Simulation summary

## ordered SnS0.25Se1.5Te0.25 (space group P3m1), +4.5% uniaxial strain along [11-20], other dimensions held
HSE06+D3(BJ) results
calculated band gap E_g: 0.00 eV